Simulation summary

r2SCAN gives a (010)-oriented surface of monoclinic Co3Ge5ReTe3 [Pc, #7] (spin-unpolarized) a work function of 4.55 eV.

r2SCAN gives the (331) surface of IrPdGa2 [Fm-3m] a work function of 4.70 eV.